Computed values

| crystal | method | remark | standard deviation over sites of the effective correlation energy U [eV] |
|---|---|---|---|
| interstitial O in amorphous InGaZnO4 (cooled at 270 K/ps) | HSE06 (relaxed in HSE06) | a learned potential made the glass; not checked against measurements, and a related check on crystals missed | 0.40 |